orthorhombic Al3P2As (space group Imm2), biaxially strained by -0.8% in the (001) plane
functional: DFT-r2SCAN
largest Al–ligand distance in the first coordination shell: 2.445 Å
ε_zz (z normal to the (001) plane): 0.769 %

CdInAlSe3Te (space group P1), +3.6% uniaxial strain along [100]
functional: DFT-r2SCAN
largest Al–ligand distance in the first coordination shell: 2.633 Å
mean transverse strain ε_trans: -1.212 %

orthorhombic Al4As3Sb (space group Pmm2)
functional: DFT-r2SCAN
largest Al–ligand distance in the first coordination shell: 2.640 Å

orthorhombic Ru2PtAl3 (space group Cmmm), at 3 GPa
functional: DFT-r2SCAN
largest Al–ligand distance in the first coordination shell: 3.049 Å
(V − V_0)/V_0: -1.318 %

Ga2AlB2N5 (space group Imm2)
functional: r2SCAN+rVV10
largest Al–ligand distance in the first coordination shell: 1.878 Å

triclinic Al4Te3SeAt4 (space group P1)
functional: HSE06+D3
largest Al–ligand distance in the first coordination shell: 2.690 Å

monoclinic AlBN2 (space group Pc), +1.5% [001] uniaxial strain
functional: r2SCAN+rVV10
largest Al–ligand distance in the first coordination shell: 1.946 Å
mean transverse strain ε_trans: -0.354 %

orthorhombic Rh3PtAl4 (space group Pmmm), at 6 GPa
functional: DFT-r2SCAN
largest Al–ligand distance in the first coordination shell: 3.162 Å
(V − V_0)/V_0: -2.644 %

monoclinic Ga2AlP2As (space group Cm), +0.8% [100] uniaxial strain
functional: DFT-r2SCAN
largest Al–ligand distance in the first coordination shell: 2.429 Å
mean transverse strain ε_trans: -0.180 %

orthorhombic AlInSbBi (space group Pmm2)
functional: DFT-r2SCAN
largest Al–ligand distance in the first coordination shell: 2.762 Å

orthorhombic Ag4Al (space group Immm)
functional: DFT-r2SCAN
largest Al–ligand distance in the first coordination shell: 2.912 Å

Hg2InAlI4 (space group P1), +1.5% biaxial strain in the (001) plane
functional: DFT-PBEsol
largest Al–ligand distance in the first coordination shell: 2.587 Å
ε_zz (z normal to the (001) plane): -0.680 %

monoclinic In2GaAlP3Sb (space group Cm), biaxially strained by -1% in the (001) plane
functional: DFT-HSE06
largest Al–ligand distance in the first coordination shell: 2.596 Å
ε_zz (z normal to the (001) plane): 0.977 %

monoclinic Al4SiGe3P4 (space group Cm), biaxially strained by -2% in the (001) plane
functional: DFT-r2SCAN
largest Al–ligand distance in the first coordination shell: 2.457 Å
ε_zz (z normal to the (001) plane): 1.142 %

W2Co3Al (space group Cmmm), -3.6% biaxial strain in the (001) plane
functional: DFT-r2SCAN
largest Al–ligand distance in the first coordination shell: 2.813 Å
ε_zz (z normal to the (001) plane): 3.993 %

orthorhombic Mg3Hf2TiIr3Al3 (space group Imm2)
functional: DFT-r2SCAN
largest Al–ligand distance in the first coordination shell: 3.213 Å

La2Fe2Al2C (space group C2/m), +1.6% biaxial strain in the (001) plane
functional: DFT-r2SCAN
largest Al–ligand distance in the first coordination shell: 2.412 Å
ε_zz (z normal to the (001) plane): -0.847 %

orthorhombic Co2PtNiAlSi (space group I212121), biaxially strained by -1.5% in the (100) plane
functional: DFT-r2SCAN
largest Al–ligand distance in the first coordination shell: 2.427 Å
ε_zz (z normal to the (100) plane): 1.551 %

Hf2ZrGa3Al6 (space group Fmmm), +1.6% biaxial strain in the (001) plane
functional: DFT-r2SCAN
largest Al–ligand distance in the first coordination shell: 3.023 Å
ε_zz (z normal to the (001) plane): -0.303 %

In2Al2N3As (space group Pm), -1% biaxial strain in the (001) plane
functional: DFT-r2SCAN
largest Al–ligand distance in the first coordination shell: 1.974 Å
ε_zz (z normal to the (001) plane): 0.789 %

GaAl2As3 (space group Imm2), at 2 GPa
functional: DFT-r2SCAN
largest Al–ligand distance in the first coordination shell: 2.437 Å
(V − V_0)/V_0: -2.489 %

orthorhombic InAl2P3 (space group Imm2), at 3 GPa
functional: DFT-r2SCAN
largest Al–ligand distance in the first coordination shell: 2.357 Å
(V − V_0)/V_0: -3.303 %

orthorhombic RuAl2 (space group Fddd), -0.75% [010] uniaxial strain
functional: DFT-HSE06
largest Al–ligand distance in the first coordination shell: 2.712 Å
mean transverse strain ε_trans: 0.125 %

monoclinic CuAl2Se3I (space group Cm), at 4 GPa
functional: DFT-r2SCAN
largest Al–ligand distance in the first coordination shell: 2.504 Å
(V − V_0)/V_0: -7.515 %

In2AlGaSe6 (space group P1), at 8 GPa
functional: DFT-r2SCAN
largest Al–ligand distance in the first coordination shell: 2.394 Å
(V − V_0)/V_0: -16.15 %

orthorhombic GaAl2As2Sb (space group Imm2)
functional: DFT-r2SCAN
largest Al–ligand distance in the first coordination shell: 2.662 Å

monoclinic ZnGaAlS2O2 (space group C2), biaxially strained by -1% in the (001) plane
functional: DFT-HSE06
largest Al–ligand distance in the first coordination shell: 1.771 Å
ε_zz (z normal to the (001) plane): 0.643 %

orthorhombic Co3Al2Ge2 (space group Immm), biaxially strained by +1% in the (100) plane
functional: DFT-r2SCAN
largest Al–ligand distance in the first coordination shell: 3.018 Å
ε_zz (z normal to the (100) plane): -0.694 %

orthorhombic TaNb3V4Al4 (space group Pmm2), biaxially strained by -0.5% in the (001) plane
functional: DFT-r2SCAN
largest Al–ligand distance in the first coordination shell: 3.044 Å
ε_zz (z normal to the (001) plane): 0.404 %

monoclinic Cu4AlGaS6 (space group Cm), biaxially strained by +2.4% in the (001) plane
functional: DFT-r2SCAN
largest Al–ligand distance in the first coordination shell: 2.306 Å
ε_zz (z normal to the (001) plane): -1.718 %

orthorhombic AlB4N5 (space group Imm2), at 3 GPa
functional: DFT-r2SCAN
largest Al–ligand distance in the first coordination shell: 1.825 Å
(V − V_0)/V_0: -0.875 %

orthorhombic GaAl2N3 (space group Immm)
functional: DFT-r2SCAN
largest Al–ligand distance in the first coordination shell: 2.054 Å